First-principles data

molybdenum in Im3̄m, no. 229, cleavage through a sheet of interstitial H in the (100) plane, 5.03 H atoms/nm² (1 per 2 primitive surface cells), charge-neutral supercell, cleaved between atomic layers 1.58 Å apart / RPBE on rescaled r2SCAN geometries (remark: may be of another magnetic state) / change in relaxed work of separation per H atom (bulk-to-surface segregation energy, negative if embrittling) -1.36 eV / relative change in relaxed work of separation with respect to the pure crystal -18.2 %
gallium nitride in P6₃mc, no. 186, cleavage through a sheet of interstitial H in the (10-10) plane, wurtzite, 3.02 H atoms/nm² (1 per 2 primitive surface cells), charge-neutral supercell, cleaved across an interlayer spacing of 1.84 Å, both faces terminated by Ga and N / PBEsol on rescaled r2SCAN geometries (remark: not checked against measurements) / change in relaxed work of separation per H atom (bulk-to-surface segregation energy, negative if embrittling) -3.20 eV / relative change in relaxed work of separation with respect to the pure crystal -43.7 % / ideal work of separation to form two relaxed surfaces 1.997 J/m2